Calculations on polar orthorhombic Pca2₁ Hf₀.₅Zr₀.₅O₂ with Si on an Hf site paired with a vacant O site at the 180° domain wall on (100) (tetragonal-reversing, in-register wall, planar cation ordering alternating along c, q=0, defect at (0, 0, 0) and (0.25, -0.25, 0.25) in non-polar parent coordinates, O(3-fold) site, wall area per defect 51 Å², cross-plane O path for wall motion) with r2SCAN on r2SCAN+rVV10 geometries (remark: not checked against measurements) yield a clean-wall barrier for an equal wall area of 0.105 eV.